clean Ir(111) surface, reaction Hf(NMe2)4 → Hf(NMe2)3* + NMe2* (Hf(NMe2)4 = tetrakis(dimethylamido)hafnium), 1.02 nm² cell; rev-vdW-DF2//r²SCAN+rVV10 (remark: not checked against measurements); ΔE, separated reactants → adsorbed products -3.09 eV
OH-terminated amorphous HfO2 (6.7 OH nm⁻²), reaction acetone → C3H5O* + H* (as an enolate), 1.19 nm² cell; HSE06-D3(BJ)//r²SCAN+rVV10 (remark: not checked against measurements; one patch of a glass that a learned potential made); reaction energy from the separated reactants to the adsorbed products, with the surface annealed -0.64 eV
amorphous MoO3 with 4.1 OH per nm² (a model of molybdenum's native oxide), carrying the product of O-H* + Mo(NtBu)2(NMe2)2 → O-Mo(NtBu)2(NMe2)* + HNMe2, reaction Mo(NtBu)2(NMe2)* + H2 → MoH(NtBu)(NHtBu)(NMe2)*, 1.46 nm² cell; HSE06-D3(BJ)//r²SCAN+rVV10 (remark: not checked against measurements; one patch of a glass that a learned potential made); ΔE, separated reactants → adsorbed products -0.46 eV
a-Al2O3 (7.2 OH/nm²) bearing O-Co(CO)2* formed by O-H* + CpCo(CO)2 → O-Co(CO)2* + CpH, reaction Co(CO)2* + H2 → Co(CO)(H2)* + CO (with the co-reactant's H-H bond parted), 1.11 nm² cell; optB88-vdW//r²SCAN+rVV10 (remark: not checked against measurements; one patch of a glass that a learned potential made; the slab has a lower form); reaction energy to the fully separated products, referenced to the separated reactants 1.51 eV
Ge(100)-(2×1):H with one H per dimer atom, reaction aniline → NHPh* + H* (by N-H scission), 1.28 nm² cell; rev-vdW-DF2//r²SCAN+rVV10 (remark: not checked against measurements); reaction energy from the separated reactants to the adsorbed products, with the surface annealed 0.09 eV
pristine C54-TiSi2(001), reaction C4H12NSi* → CH3* + C3H9NSi* at a full inhibitor layer of bis(dimethylamino)dimethylsilane (bound by SiMe2(NMe2)2 → SiC4H12N* + C2H6N*; 1.3 per nm²), 1.57 nm² cell; r²SCAN+rVV10 (remark: this method missed its lab check on layers' densities and losses; the products may lie far above their lowest places; the slab has a lower form); ΔE_rxn to the adsorbed products 0.44 eV
w-CoO(0001) with a bridging OH density of 5.7 × 10¹⁴ cm⁻² (Co native oxide model), reaction O-H* + RuCpEt(CO)2 → O-Ru(C5H5)(CO)2* + C2H6 (RuCpEt(CO)2 = dicarbonyl(cyclopentadienyl)(ethyl)ruthenium), 1.40 nm² cell; optB88-vdW//r²SCAN+rVV10 (remark: not checked against measurements; this method nearly closes the oxide's gap); ΔE, separated reactants → adsorbed products -0.63 eV; reaction energy to the fully separated products, referenced to the separated reactants -0.21 eV; product desorption energy 0.42 eV
amorphous WO3 with 4.1 OH per nm² (a model of tungsten's native oxide), reaction O-H* + Ru(chd)(CO)3 → O-Ru(CO)3(chd·H)* (Ru(chd)(CO)3 = tricarbonyl(1,3-cyclohexadiene)ruthenium), 1.46 nm² cell; rev-vdW-DF2//r²SCAN+rVV10 (remark: not checked against measurements; one patch of a glass that a learned potential made); ΔE, separated reactants → adsorbed products -0.68 eV
OH- and H-passivated Si(100)-(2×1) with one of each on every dimer and the OH groups lined up on a single side of the row, reaction Si-H* + RuCp2 → Si-Ru(C5H5)* + CpH (with further changes of bonds; RuCp2 = bis(cyclopentadienyl)ruthenium), 1.18 nm² cell; HSE06-D3(BJ)//r²SCAN+rVV10 (remark: not checked against measurements; the gaseous product is hardly bound there); ΔE, separated reactants → adsorbed products 1.40 eV
clean Ru(0001) surface, reaction Hf(NMe2)4 → C8H23HfN4* + H* (by C-H scission; Hf(NMe2)4 = tetrakis(dimethylamido)hafnium) at a full inhibitor layer of phenol (bound by phenol → C6H5O* + ½ H2; 2.5 per nm²), less one molecule per cell,, 1.57 nm² cell; r²SCAN+rVV10 (remark: not checked against measurements); ΔE, separated reactants → adsorbed products -1.47 eV
AlN(0001), with NH2 on three in four of the top Al atoms and NH3 on the rest, carrying the product of N-H* + Ru(dmpd)2 → N-Ru(dmpd)* + Hdmpd, reaction Ru(dmpd)* + H2 → RuH* + Hdmpd, 1.00 nm² cell; HSE06-D3(BJ)//r²SCAN+rVV10 (remark: not checked against measurements; the polar slab has an unscreened field; the precursor's own reaction is doubtful; the reference surface relaxed to a lower form); ΔE, separated reactants → adsorbed products 0.37 eV
clean Mo(110) surface, reaction Mo(CO)6 → Mo(CO)6* (between the inhibitors) at a full inhibitor layer of iodoethane (bound by EtI → C2H5* + I*; 2.6 per nm²), 1.54 nm² cell; r²SCAN+rVV10 (remark: not checked against measurements; the inhibitors move aside, over an unknown barrier); ΔE, separated reactants → adsorbed products -2.69 eV
amorphous SiO2 with 4.1 OH per nm², carrying the product of O-H* + CoCp2 → O-Co(C5H5)* + CpH, reaction Co(C5H5)* + H2 → CoH* + CpH, 1.45 nm² cell; ωB97M-V//r²SCAN+rVV10 (remark: not checked against measurements; one patch of a glass that a learned potential made; the precursor's own reaction is doubtful; the slab has a lower form); ΔE, separated reactants → adsorbed products 0.64 eV; reaction energy to the fully separated products, referenced to the separated reactants 1.86 eV; product desorption energy 1.22 eV
bare (100) face of TiN, reaction Mo(cht)(CO)3 → C10H7MoO3* + H* (by C-H scission, on the surface's metal atoms; Mo(cht)(CO)3 = tricarbonyl(cycloheptatriene)molybdenum) at a full inhibitor layer of pyridine (bound by pyridine → C5H4N* + ½ H2; 4.5 per nm²), 1.78 nm² cell; r²SCAN+rVV10 (remark: not checked against measurements; other bonds change too); ΔE, separated reactants → adsorbed products 1.02 eV
bare cubic TaN(100), distorted, reaction Ru(C6H6)(chd) → C12H13Ru* + H* (by C-H scission, on the surface's metal atoms; Ru(C6H6)(chd) = (benzene)(1,3-cyclohexadiene)ruthenium), 1.54 nm² cell; r²SCAN+rVV10 (remark: not checked against measurements; a structure isn't fully relaxed; the ideal slab's distortion is peculiar to this cell); ΔE, separated reactants → adsorbed products -2.20 eV
clean W(110) surface, reaction MoCl5 → MoCl4* + Cl* at a full inhibitor layer of benzoic acid (bound by PhCOOH → C7H5O2* + ½ H2; 2.0 per nm²), 1.48 nm² cell; r²SCAN+rVV10 (remark: not checked against measurements; the inhibitors move aside, over an unknown barrier); ΔE, separated reactants → adsorbed products -1.63 eV
β-Si3N4(0001) with 6.0 OH and 6.0 NH per nm², carrying the product of O-H* + Mo(MeCp)(CO)2(NO) → O-Mo(CO)2(NO)* + MeCpH, reaction Mo(CO)2(NO)* + H2 → Mo(CO)(NO)(H2)* + CO, 1.50 nm² cell; optB88-vdW//r²SCAN+rVV10 (remark: not checked against measurements; the precursor's own reaction is doubtful; the slab has a lower form); ΔE, separated reactants → adsorbed products 1.12 eV; reaction energy to the fully separated products, referenced to the separated reactants 1.33 eV; product desorption energy 0.21 eV
clean Cu(111) surface, reaction [C6H6N]* + Ru(EtCp)2 → EtCp* + [C6H6N]Ru(EtCp) (Ru(EtCp)2 = bis(ethylcyclopentadienyl)ruthenium) at a full inhibitor layer of aniline (bound by aniline → C6H6N* + ½ H2; 5.4 per nm²), less one molecule per cell,, 1.48 nm² cell; rev-vdW-DF2//r²SCAN+rVV10 (remark: not checked against measurements; a surface atom is drawn up, over an unknown barrier); reaction energy to the fully separated products, referenced to the separated reactants 3.63 eV
clean CoSi2(111) surface with Si-Co-Si trilayer termination, reaction HfCl4 → HfCl3* + Cl* at a full inhibitor layer of aniline (bound by aniline → C6H6N* + H*; 3.6 per nm²), less one molecule per cell,, 1.10 nm² cell; rev-vdW-DF2//r²SCAN+rVV10 (remark: not checked against measurements); ΔE, separated reactants → adsorbed products -1.07 eV
Si0.5Ge0.5(100)-(2×1), with one H on each dimer atom, reaction Ge-H* + PH2(tBu) → Ge-PH2* + isobutane (PH2(tBu) = (tert-butyl)phosphine), 1.22 nm² cell; ωB97M-V//r²SCAN+rVV10 (remark: not checked against measurements; one random arrangement of the alloy); ΔE, separated reactants → adsorbed products -1.00 eV; reaction energy to the fully separated products, referenced to the separated reactants -0.77 eV; product desorption energy 0.24 eV
rutile SnO2(110) bearing 4.7 on-top (terminal) OH and 4.7 bridging OH per square nanometre, reaction C3H9OSi* + H* → C3H10OSi at a full inhibitor layer of (dimethylamino)trimethylsilane (bound by SiMe3(NMe2) + H* → SiC3H9* + C2H7N; 2.3 per nm²), 1.29 nm² cell; HSE06-D3(BJ)//r²SCAN+rVV10 (remark: r2SCAN+rVV10 missed its lab check on layers' densities and losses; sensitive to the slab's thickness); ΔE_rxn to the adsorbed products 0.34 eV; reaction energy with products at infinite separation 2.55 eV; product desorption energy 2.21 eV
bare Co(0001), reaction RuCpEt(CO)2 → C9H9O2Ru* + H* (by C-H scission; RuCpEt(CO)2 = dicarbonyl(cyclopentadienyl)(ethyl)ruthenium), 0.84 nm² cell; RPBE//r²SCAN+rVV10 (remark: not checked against measurements); ΔE, separated reactants → adsorbed products 0.65 eV